1. amorphous indium gallium zinc oxide with an atomic ratio of In:Ga:Zn = 1:3:2, O atom (bonded to 1 Ga and 2 Zn; to 1 Ga and 3 Zn without the defect; 2.84 Å from the defect) at an O vacancy holding one H (charge +1; as H on metal; the missing O was bonded to 1 Ga and 3 Zn; nearest metals Zn at 1.9 Å, Zn at 1.9 Å, Ga at 2.4 Å, Zn at 3.0 Å and Ga at 3.4 Å): LAK on r²SCAN geometries (remark: such values missed their lab check; a learned potential made the glass) ¹⁷O quadrupole coupling C_Q (eQV_zz/h) 4.91 MHz
2. Al3Ir in P6_3/mmc, hexagonal, isolated [10-10] nanowire with a diameter of 0.46 nm, made, 8 atoms per unit cell, composition Al6Ir2, T = 300 K, transport along the wire axis: RPBE on rescaled r²SCAN geometries (remark: not checked against measurements; partly reconstructed from the ideal cut) ballistic conductance at E − E_F = -0.2 eV 1.63 G₀, ballistic conductance at E − E_F = -0.1 eV 1.68 G₀, ballistic conductance at E − E_F = +0.1 eV 3.02 G₀, ballistic conductance at E − E_F = +0.2 eV 3.35 G₀
3. Br-adsorbed Ru(10-10) (θ = 8.7 Br/nm², initially adsorbate-free surface), reaction HBr(g) → Br(surface) + 1/2 H2(g), in-plane supercell area: 0.92 nm2: r²SCAN+rVV10 (remark: this method missed its lab check; r2SCAN+rVV10's magnetism here may be an artefact) coverage-averaged reaction energy, 0 → this coverage -1.87 eV
4. zinc-blende GaAs in F-43m, cubic, defect pair of S at the As position and N at the As position, charge +1, Cs symmetry, local vibrational mode: the 2nd highest of 3: HSE06 at r²SCAN's lattice (remark: the cell may be too small) harmonic mode frequency ω (64-site supercell, Brillouin zone sampled at one point) 463 cm-1
5. wz-Al0.75Sc0.25N with Si and compensating vacancies on 6.25% and 2.08% of the cation lattice sites, respectively, (0001) epitaxial film, biaxial strain of -3%, alloy modelled by one Al32Sc12Si3N48 SQS, spatially uniform P reversal passing through hexagonal BN-like layers: HSE06 on r²SCAN+rVV10 geometries calculated energy gap (at the transition state) 3.3 eV
6. SiH3Cl* → SiH3* + Cl* on F-precovered, Si-terminated Mo3Si(110) (17.7 F/nm²), periodic surface cell of 1.35 square nanometres: RPBE//rev-vdW-DF2 (remark: not checked against measurements; the surface itself rearranges; the layer rearranges into a higher form than its reference, and a lower one may exist) reaction energy with each species adsorbed separately 3.14 eV
7. MgZn7Se8 in F-43m, Sn on Zn's site, an ordered alloy, on the 4b site with 4 Se neighbours at a mean 2.47 Å: r²SCAN Bader charge of the Sn atom in charge state +2 1.33 e, Bader charge of the Sn atom in charge state +1 1.07 e, Bader charge of the Sn atom in charge state 0 0.92 e
8. reaction Ni(Me-amd)2(g) → Ni(s) + 7/2 C(s) + 2 N2(g) + 9/2 CH4(g), Me-amd: N,N'-dimethylacetamidinate: optB88-vdW//rev-vdW-DF2 (remark: this method missed its lab check, putting depositions too far uphill) reaction energy without zero-point or thermal corrections -3.75 eV, Gibbs free energy of reaction at 200 °C and 1 bar partial pressure of each gas -7.54 eV, Gibbs free energy of reaction at 300 °C and 1 bar partial pressure of each gas -8.24 eV, Gibbs free energy of reaction at 400 °C and 1 bar partial pressure of each gas -8.92 eV
9. pristine (010) facet of Pnma NiSi (smallest lattice constant b), C atom (in C2H6Pt; bonded to 3 H and Pt) of reacted Pt(MeCp)Me3 (split into C2H6Pt (on Ni and Si), C6H7 (on Ni and Si) and CH3 (on Si)), 0.89 nm⁻² coverage: r²SCAN on r²SCAN+rVV10 geometries (remark: the thin slab distorts; the surface is metastable, as it has a lower form; other products may be lower) Bader atomic charge q(C) in the electronic ground state -0.15 e, q_Bader(C) with the core hole (hole charge included) -1.08 e, adsorbate Bader electron gain in the core-hole state (overstates charge transfer) 0.82
10. zinc-blende AlP in F-43m, Te on P's site: DD-RSH-CAM (remark: a further charge may be stable; this method missed its lab check) highest stable charge state 1 e, minimum stable charge state 0.00 e
11. elementary step N2H4(ad) → NH2NH(ad) + H(ad) on acac-modified Mo(321) (ligand density 1.8 nm⁻²), 1.67 nm² cell, acac: acetylacetonate: RPBE//rev-vdW-DF2 (remark: the layer has a lower arrangement that the search missed; the clean surface's cell may differ in width) ΔE_TS relative to the clean surface (gas-phase reference for both) 0.12 eV
12. hexagonal SiC (4H, P6₃mc) containing 7.6×10²⁰ S atoms/cm³ in place of 1.56% of the Si atoms, periodic array of neutral dopants, hexagonal site beside 4 C, at the undoped r2SCAN lattice, site symmetry m, no SOC: r²SCAN (remark: not checked against measurements; another form is close in energy, and other methods may prefer it; one dopant per cell can't show mixed charge states) ratio of free-carrier concentration in the host bands to dopant concentration 0.00
13. INT1 on the aqueous pathway for HF2⁻ scission of the Si–Si bond of the silicon model cluster SiH2(SiH3)–SiH3, no further explicit waters, etchant at 1 mol/L, associative path; at this point: adduct: B3LYP-D4/C-PCM interatomic distance r(Si-Si) for the bond to the departing group 2.341 Å, internuclear separation R(Si–F) of the new bond 1.762 Å, ∠(new bond, bond to LG) 97 °
14. amorphous indium gallium zinc oxide with an atomic ratio of In:Ga:Zn = 5:1:6, O atom (bonded to 1 In, 1 Ga and 2 Zn; 2.72 Å from the defect) at an O vacancy (charge 0; the missing O was bonded to 1 In, 1 Ga and 2 Zn; nearest metals Ga at 1.4 Å, Zn at 1.6 Å, Zn at 1.7 Å, In at 2.7 Å and Zn at 3.3 Å): LAK on r²SCAN geometries (remark: such values missed their lab check; a learned potential made the glass; the sign means little, as η is near 1) ¹⁷O quadrupole coupling C_Q (eQV_zz/h) -2.36 MHz
15. a-Al2O3-coated a-In3GaZn2O8, O atom (bonded to 3 Al at 1.79 to 1.85 Å; 2.5 Å from the defect's centre; 5.3 Å into the amorphous Al2O3 from the other interface) at an O vacancy (charge 0; 5.2 Å into the amorphous Al2O3 from the interface) in a stack: r²SCAN ΔSCF on HSE06 geometries (remark: atoms' shifts narrowly missed their lab check; one small model of the interface) oxygen 1s binding energy minus its average over the interior of the amorphous Al2O3 lacking the defect 0.04 eV
16. OH* on Ir(211) at an acac precoverage of 1.6 nm⁻², 1.82 nm² cell, acac: acetylacetonate: RPBE//rev-vdW-DF2 (remark: the same calculation in rev-vdW-DF2 missed its lab check on clean surfaces; the layer has a lower arrangement that the search missed; the search may have missed a lower arrangement of the layer; the clean surface's cell may differ in width) change in adsorption energy relative to the clean surface (positive = weaker binding) 0.09 eV
17. C in Fd-3m, cubic, C-site Ge impurity at the Frank partial bounding an extrinsic stacking fault, Burgers vector 1/3⟨111⟩, line along ⟨110⟩, fault plane (111), core structure: 5/7 ring, with every atom fourfold, one defect per 10.1 Å of line: r²SCAN (remark: this method missed its lab check in Si) segregation energy to the dislocation with E_F at VBM + 0.14 eV, sign chosen so that positive means attraction 3.98 eV, segregation energy to the dislocation with E_F at VBM + 3.3 eV, sign chosen so that positive means attraction 4.16 eV
18. aqueous cleavage of the Ti-N bond of Ti(OH)3-NHTi(OH)3 (a cluster model of the oxidised surface of a nitride of Ti) by HF2⁻ with NH4⁺, 3 extra explicit H2O, [preassociated etchant] = 1 M, via initial coordination of the entering group to the metal: ωB97M-V/SMD//B3LYP-D4 (remark: this method missed its lab check; includes the metal's uptake of water; the metal may hold too few waters; forms with a further bridge, which can be much lower, were left out) relative electronic energy of the pre-reactive complex (separated reactants set to zero) -121.5 kJ/mol, electronic energy of the first transition state (Ti-F bond formation) relative to the separated reactants -112.6 kJ/mol, electronic energy of the 1st intermediate (target bond intact, non-water ligand added to the metal) minus the sum of the electronic energies of the isolated reactants -159.2 kJ/mol, electronic energy change from the separated reactants to the second transition state, in which a new Ti–F bond is formed -134.5 kJ/mol, electronic energy of the product complex relative to the isolated reactants -227.8 kJ/mol
19. a-InZnO (In:Zn = 2:1), O atom (bonded to 3 In and 1 Zn; 3.17 Å from the defect) at an O vacancy holding two H (charge 0; as two H on metals; the missing O was bonded to 4 In; nearest metals In at 2.1 Å, In at 2.3 Å, In at 2.4 Å, In at 2.8 Å and Zn at 3.7 Å): r²SCAN (remark: not checked against measurements; a learned potential made the glass; with the core hole its sign may differ) initial-state O 1s core-level shift (CLS) from the mean O binding energy in the defect-free film -0.38 eV, initial-state O 1s core-level binding energy shift relative to the same atom in the defect-free structure 0.00 eV
20. α-GaN, defect pair of Mn at the Ga position and Li at the Ga position, charge -2, Cs symmetry, local vibrational mode: the 6th highest of 8, in a phonon gap: r²SCAN fraction of the mode's kinetic energy localized on the defect's Li atom 0.31, proportion of the vibrational mode's kinetic energy carried by an N neighbour 2.01 Å away from the Li of the defect (greater share of 2 such neighbours) 0.19, fraction of the mode's kinetic energy on an N atom 2.01 Å from the defect's Li (smaller fraction of 2 such atoms) 0.17, fractional contribution to the mode kinetic energy from a Ga atom in the neighbourhood of the defect 0.07, angle between the c axis and the displacement of the defect Li atom 88 °
21. TS3 (aq.) of Si-O bond hydrolysis in cluster Si(OSiH3)(OH)2-OSiH3 modelling SiO2 by neutral water, 4 further explicit waters, in pure water, associative path; at this point: H transfer: B3LYP-D4/C-PCM Si-O bond distance (bond to the leaving group) 1.892 Å, imag. freq. (abs. value) 567 cm-1
22. cubic BN (F-43m) doped with Ge on 1.56% of the N sites (1.3×10²¹ cm⁻³), neutral impurities periodically arranged on sites of 3m symmetry, undoped crystal's r2SCAN cell dimensions, no spin-orbit interaction: r²SCAN (remark: not checked against measurements; another form is close in energy, and other methods may prefer it) majority-spin VB edge shift (doped − undoped), lowest split level -0.185 eV, majority-spin spectral weight of the lowest VBM sublevel 84 %, energy of the second-lowest majority-spin VBM-derived level relative to the undoped VBM 1.763 eV, majority-spin spectral weight of the second-lowest VBM sublevel 8 %
23. a-InZnO (In:Zn = 1:5), Zn atom (bonded to 4 O; 3.99 Å from the defect) at an O vacancy (charge 0; the missing O was bonded to 4 Zn; nearest metals Zn at 1.6 Å, Zn at 1.7 Å, Zn at 1.8 Å, Zn at 2.0 Å and Zn at 3.4 Å): HSE06 on r²SCAN geometries (remark: such values missed their lab check; a learned potential made the glass) C_Q (e²qQ/h) of ⁶⁷Zn -23.4 MHz
24. amorphous HfO2 between Ti3AlC(001) electrodes, C atom (bonded to 6 Ti at 2.07 to 2.12 Å; 2.9 Å from the defect's centre; 2.0 Å into the electrode from the electrode's outer plane) at interstitial H (4.0 Å into the electrode from the electrode's outer plane) in a stack: LAK ΔSCF on r²SCAN geometries (remark: atoms' shifts narrowly missed their lab check; one small model of the interface; the stack's own moments are left out) C 1s CEBE (zero at E_F, scale calibrated to one measured line) 282.18 eV, ΔE_B(C 1s) relative to the electrode-interior average without the defect 0.07 eV